* a free-standing (101) film of 5 cation layers cut from tetragonal (P42/nmc) HfO2, indexed on a 3.6 × 3.6 × 5.2 Å cell, with 1 × (3 O replaced by 2 N) on each face per 45 Å² cell: r2SCAN+rVV10 (remark: not checked against measurements; it may have no barrier to the lower form; only metastable) mean bond length of N bound to 4 cations (inside the film) 2.17 Å, mean Bader charge of N bound to 4 cations (inside the film) -1.70 e
* free-standing (-101) slab of monoclinic (P21/c) Hf0.5Zr0.5O2 with 8 cation layers, 35 Å² in-plane cell with alternate Hf and Zr layers, 3 O removed and 3 NH substituted at each of the two surfaces: r2SCAN+rVV10 (remark: not checked against measurements) mean bond length of N bound to 4 cations (inside the film) 2.13 Å, mean Bader charge of N bound to 4 cations (inside the film) -1.68 e